* hexagonal Ga5Ta6 (P6_3/mmc, hexagonal), neutral Ta-site vacancy (11-fold site), 44-atom cell: r²SCAN+D3(BJ) density of states within about 0.4 eV of the Fermi energy 0.428 states/eV per atom
* Pb7S6Te (R-3m), Bi substituting for Pb (site 1 of 4), 14.3% Bi: r2SCAN length of lattice vector a 4.314 Å, lattice constant c 72.38 Å, average bond length at the dopant site (6 nearest neighbors) 3.012 Å, ΔV/V (per-atom volumes) 0.228 %
* (100)-oriented tetragonal Zn2MgS3 surface (I-4m2, tetragonal), 7.7 Å film: AM05 E_vac − E_CBM 3.17 eV
* Ga6P3AsSb2 (P3m1), Sn substituting for Sb (site 2 of 2), 1 in 6: PET-OMat-S (machine-learned potential) substitution energy E_sub 0.52 eV
* trigonal ZnCd5Se3Te3 (P3m1, trigonal), neutral Te-site vacancy (site 1 of 3), 36-atom cell: PBEsol+D3 calculated largest spacing between adjacent energy levels near the Fermi level 0.369 eV, calculated gap between the highest occupied and lowest unoccupied levels 0.369 eV
* monoclinic PtSn2Se4S2 (C2/m, monoclinic): r²SCAN+D3(BJ) calculated E_gap 0.82 eV
* tetragonal CdPd5 (P4/mmm, tetragonal): r2SCAN average volume per atom 15.6 Å^3/atom
* Zr2Nb (P4/nmm), neutral Zr-on-Nb antisite, 24-atom cell: r²SCAN+SOC density of states within about 0.4 eV of the Fermi energy 1.396 states/eV per atom